Simulation summary

r2SCAN+SOC gives a nanosheet of CoTeS (remark: doubtful) a work function of 4.54 eV.
MS-PBEl gives a nanosheet of VTaCSe2 in P3m1 (1 layer) (remark: doubtful) a work function of 4.72 eV.
GGA-PBEsol predicts that the HfInSe2(11-20) surface in R3m (5.4 Å film) has a work function of 4.14 eV.
GGA-PBEsol predicts that the SrTl3(111) surface in Pm-3m (16.9 Å film) (remark: doubtful: the cells may differ in a second way, such as a distortion that only some of them made, so their differences needn't come from the stated change) has a work function of 3.19 eV.
r²SCAN gives the (11-20) surface of DyCd2 in P6/mmm (4.9 Å film) a work function of 3.58 eV.
GGA-PBEsol predicts that the TiPdSi(10-10) surface in P-62m (9.2 Å film) has a work function of 4.54 eV.
GGA-PBEsol gives the Hf6ZnSn2(10-10) surface in P-62m (13.2 Å film) a work function of 4.11 eV.
r²SCAN predicts that the (001) surface of BaNiSi in Cmce (7.5 Å film) has a work function of 3.93 eV.